DFT results

La2Pt4CuSi3 in No. 21, substitutional ruthenium on the platinum site (Ru_Pt) (site 1 of 3), site fraction 1/12 | DFT-HSE06 | near-Fermi-level density of states (DOS, window half-width ≈ 0.4 eV): 0.360 states/eV per atom
YbNi4Cd in No. 216, substitutional copper on the nickel site (Cu_Ni), site fraction 1/16 | mBEEF (remark: doubtful; 4f moments left out) | net spin magnetic moment per cell: 5.04 Bohr magnetons
Ti3FeAl3Si2 in No. 157, substitutional arsenic on the silicon site (As_Si), site fraction 1/6 | DFT-HSE06 | energy of substitution: -0.06 eV
Zn3Ta2O8 in No. 15, substitutional sulfur on the oxygen site (S_O) (site 4 of 4), site fraction 1/16 | DFT-HSE06 | length of lattice vector a: 9.046 Å | lattice parameter b: 8.598 Å | c lattice constant: 9.596 Å | ⟨dNN⟩ (dopant site, 3-fold coordination): 2.292 Å | lattice volume change on a per-atom basis: 4.340 %
Pd5AuIn3 in P63/mcm, Zn substituting for Pd (14-fold site), 1 in 20 | DFT (LDA) (remark: doubtful: it includes the strain energy of another functional's geometry) | energy of substitution: -0.03 eV
ZrVS4 in Pc | BLYP | net magnetic moment μ: 0.17 μB/atom
Au3CuIn in P21/c, (001) surface, 16.6 Å film | DFT-HSE06 | electron work function: 4.50 eV
Be3HgZn2Te6 in No. 156, substitutional phosphorus on the tellurium site (P_Te) (next to 3 Be and 1 Zn), site fraction 1/18 | DFT (LDA) (remark: doubtful: it includes the strain energy of another functional's geometry) | energy of substitution: 0.86 eV
Hf5Te4 in No. 87, substitutional tungsten on the hafnium site (W_Hf) (13-fold site), site fraction 1/15 | DFT-r2SCAN | length of lattice vector a: 10.66 Å | c lattice constant: 3.781 Å | ⟨dNN⟩ (dopant site, 13-fold coordination): 3.188 Å | lattice volume change on a per-atom basis: -1.373 %
Au3SnSb2 in No. 139, neutral gold vacancy defect (v_Au) (next to 5 Sb and 1 Sn), 30 atoms per supercell, pure elements as reference | DFT-PBEsol | defect formation enthalpy ΔHf: 0.38 eV
Ga2SiSe(1 1 0) in No. 122, 8.0 Å thick film | DFT-HSE06 | surface energy γ: 0.67 J m-2
TlHSnF6 in P1, Sb substituting for Sn, 1 in 4 | TM (remark: doubtful: it includes the strain energy of another functional's geometry) | energy of substitution: 1.52 eV
Hf2WTiO8 in No. 6, substitutional nitrogen on the oxygen site (N_O) (site 6 of 8), site fraction 1/16 | DFT-HSE06 | near-Fermi-level density of states (DOS, window half-width ≈ 0.4 eV): 0.046 states/eV per atom | spin polarization ratio near the Fermi energy: 99.48 % | net spin magnetic moment per cell: 1 Bohr magnetons | maximum atom-resolved spin moment: 0.588 Bohr magnetons
fcc cobalt metal, substitutional hafnium (Hf_Co), site fraction 1/27 | DFT-r2SCAN (remark: doubtful) | energy of substitution: 0.45 eV
Ca6Sn2NF in No. 225 | DFT-HSE06 | threshold energy for strong absorption (10 per micrometer): 1.379 eV | R at 589 nm: 34.51 % | 589 nm refractive index: 3.482 | Im(ñ) at 589 nm: 1.087 | 193 nm refractive index: 1.020 | Im(ñ) at 193 nm: 1.547
CuBiS2 in R-3m, (11-20) surface, 10.4 Å film | HSEsol | IP: 5.42 eV
Rb3NaBe2F8 in No. 164, substitutional lithium on the beryllium site (Li_Be), x_Li = 12.5% | DFT-r2SCAN | net spin magnetic moment per cell: 1 Bohr magnetons | maximum atom-resolved spin moment: 0.571 Bohr magnetons
aragonite calcium carbonate(0 0 1) in No. 62, 11.9 Å thick film | MS-PBEl (remark: doubtful: it includes the strain energy of another functional's geometry) | surface energy γ: 0.58 J m-2; vs measured: CaCO3 (R-3c): surface energy = 0.23 J/m² (single crystal, solid-vapour)
Rb3NbS2Te2 in Fmm2 | HISS | Hill shear modulus: 5.73 GPa | modulus of elasticity (Hill average): 14.97 GPa | maximum phonon frequency at Γ (simulation cell): 462.6 cm⁻¹ | νH: 0.306 | isotropic aggregate VP: 2.408 km/s | transverse wave speed cT in a polycrystalline solid: 1.273 km/s
Sr5Si4, (010) slab, approx. thickness 7 Å, Ba instead of the outermost Sr | DFT-r2SCAN | near-Fermi-level density of states (DOS, window half-width ≈ 0.2 eV): 0.701 states/eV per atom
HfTa2NbC4 in R3m, Pb substituting for Hf, 1 in 4 | DFT-PBEsol | near-Fermi-level density of states (DOS, window half-width ≈ 0.4 eV): 0.322 states/eV per atom
LuAgTe2(1 0 0) in No. 113, 10.3 Å thick film | WC | calculated energy gap: 0.69 eV
orthorhombic lanthanum scandium oxide in No. 62, substitutional hafnium on the scandium site (Hf_Sc), site fraction 1/8 | MACE-MPA-0 (machine-learned potential) | energy of substitution: -0.13 eV
VRu4Ge3(1 0 0) in No. 139, 6.3 Å thick film | DFT-r2SCAN | mean nearest-neighbor separation: 2.501 Å | distance between the top and bottom atomic planes of the slab: 4.787 Å | shortest interatomic distance d_min: 2.453 Å